1. baddeleyite-type HfO2, complex formed by a niobium dopant on a hafnium site and a vacant hafnium site: HSE06 (remark: Nb_Hf–v_Hf can rearrange into a lower defect) metastable transition level above valence band (-1/-2) 1.69 eV, metastable transition level below conduction band (-1/-2) 3.99 eV, metastable transition level above valence band (-2/-3) 1.64 eV, metastable transition level below conduction band (-2/-3) 4.05 eV